First-principles data

Crystal	Space group	Functional	Volume [Å³ per atom]
ZrTeHBr	R3m	rev-vdW-DF2	21